Calculated properties

## zincblende BP (F-43m), point defect Ge_P, 1/27 substitution
PET-OMat-S (machine-learned potential) results
substitution energy: 2.0 eV

## trigonal GeSb4Te4 (P-3m1), point defect Pb_Sb (6-fold site), 1/16 substitution
DFT (PBE) results
substitution energy: -0.7 eV

## trigonal SnGe (P3m1), point defect As_Ge (site 2 of 3), 1/12 substitution
DFT-LDA results
substitution energy: 0.2 eV

## trigonal W3MoS2Se6 (P3m1), point defect I_S (next to 3 Mo), 1/6 substitution
DFT (PBE) results
remark: doubtful: it includes the strain energy of another functional's geometry
substitution energy: 1.8 eV

## rhombohedral Al2SeS (R3m), point defect Pb_Al (next to 1 Al and 3 Se), 1/14 substitution
DFT-LDA results
remark: doubtful: it includes the strain energy of another functional's geometry
substitution energy: 2.1 eV

## Na2Ga2Se3 (C2/m), S substituting for Se (site 1 of 2), 1 in 12
PET-OMat-S (machine-learned potential) results
substitution energy: -0.1 eV

## monoclinic Ru2PS2Br (P21), point defect Se_Br, 1/4 substitution
DFT (PBEsol) results
remark: doubtful: it includes the strain energy of another functional's geometry
substitution energy: -0.2 eV

## tetragonal Zr2N (P42/mnm), point defect Hf_Zr, 1/16 substitution
DFT (PBEsol) results
substitution energy: 0.0 eV

## triclinic Ga3Al3AsSb5 (P1), point defect Te_Sb (site 3 of 5), 1/10 substitution
PET-MAD-S 1.6+D3(BJ) (machine-learned potential) results
substitution energy: -0.3 eV

## rhombohedral Si2CGe (R3m), point defect Al_Si (3-fold site), 1/14 substitution
PET-OMat-S (machine-learned potential) results
substitution energy: -1.5 eV

## Cd2SeTe (P3m1), Sb substituting for Te, 1 in 9
DFT (PBEsol) results
remark: doubtful: it includes the strain energy of another functional's geometry
substitution energy: 1.5 eV

## rhombohedral AgCl (R-3m), point defect S_Cl, 1-in-16 doping, with +2.4% equibiaxial strain parallel to (111)
DFT (PBEsol) results
substitution energy: 1.1 eV